Computed values

DFT (r2SCAN) gives a dilute As impurity in trigonal HfAl4C4 (P-3m1, No. 164) a solution energy of As on the C site of 0.20 eV, a ΔH_sol(As on C site) at saturation of 1.06 eV and a ΔV per As-for-C substitution of 14.7 Å3.

DFT (r2SCAN) predicts that a dilute As solute in hexagonal WC (P-6m2) has a solution energy of As on the C site of 2.99 eV, a ΔH_sol(As on C site) at saturation of 3.15 eV and a ΔV per As-for-C substitution of 11.6 Å3.